Calculated properties

According to r2SCAN on r2SCAN+rVV10 geometries, an N atom (in a molecule with no bond to the surface; bonded to C and Mo; one of 2 alike) of intact adsorbed Mo(NtBu)2(NMe2)2 on SiO2(101) (α-cristobalite, OSiMe3: 2.4 nm⁻², OH: 2.4 nm⁻²) (surface coverage 0.61 nm⁻²) (remark: one of several forms of this termination) has a ground-state partial charge on N from Bader analysis of -1.19 e, a Bader charge of N with the core hole (hole charge included) of -1.11 e, a screening electrons gained by the adsorbate with the core hole (Bader count, which overstates charge transfer) of 0.06 and a difference between the highest and lowest initial-state N 1s shifts of like atoms of 0.20 eV.